Calculations on ordered SnS0.5Se0.5 (space group R-3m) with LDA yield a volume of 24.4 Å³/atom.

Calculations on MgInCu3Ag intermetallic (space group R3m) with r2SCAN-L yield a density of states within about 0.2 eV of the Fermi level of 0.422 states/eV per atom.

Calculations on YBrCl2 (space group P1) with LDA (remark: doubtful: it includes the strain energy of another functional's geometry) yield an energy of formation of -2.37 eV/atom.

Calculations on sodium lithium arsenide (NaLi2As) (space group Fm-3m) (using the NaLi2Sb cell parameters) with MS2 yield a calculated smallest direct gap of 1.262 eV.

With SevenNet-0+D3(BJ) (machine-learned potential), we obtain for Li4BaAs2 (space group R-3m) an elastic constant C44 of 17.51 GPa, a Poisson's ratio (Hill average) of 0.243, a longitudinal speed of sound in a polycrystal of 4.324 km/s, a transverse speed of sound in a polycrystal of 2.518 km/s and an elastic Debye temperature of 307.9 K.

Calculations on Sc4InYN6 (space group C2/m) with PBEsol yield an energy of formation of -1.61 eV/atom.

Calculations on HfSe2BrCl (space group P1) with HSE06+D3(BJ) yield a volume of 25.2 Å³/atom.

With PBEsol, we obtain for ZrNi2Cd3 intermetallic (space group P6/mmm) a calculated band gap of 0.00 eV.

With PBEsol, we obtain for ordered Sn0.2Ge0.8S0.4Se0.6 (space group R3m) (remark: without LO-TO splitting) a top optical phonon of 246 cm-1.

Calculations on cobalt tantalum silicide (Co2TaSi2) (space group I4/mmm) with PBEsol yield a lowest optical phonon at the zone centre (negative if imaginary) of 128.5 cm⁻¹.

Experiment gives unstrained Ni3Al (L12, Pm-3m) a saturation moment per atom of 0.0575 μB. Calculations on L12 Ni3Al ((001) in-plane biaxial strain of +1.6%) with r2SCAN yield a net moment of 0.22 μB/atom.

Calculations on CuNCO (space group Cmcm) with rVV10 yield a mean electron mass of 0.60 m_e.

With LDA, we obtain for BaZrN2 (space group P4/nmm) a volume of 17.4 Å³/atom.

With WC, we obtain for Nb2W3Al intermetallic (space group R-3m) (using the Nb2V3Al cell parameters) a density of states within about 0.2 eV of the Fermi level of 0.455 states/eV per atom.

Calculations on ordered HgS0.25Se0.5Te0.25 (space group I-42m) with r2SCAN yield a lowest optical phonon at the zone centre (negative if imaginary) of 14.83 cm⁻¹.

With PET-OMAD-S (machine-learned potential), we obtain for Hg4Zn3Se2Te5 (space group R3m) ((11-20) in-plane biaxial strain of +2.4%) a lowest optical phonon at the zone centre (negative if imaginary) of 14.45 cm⁻¹.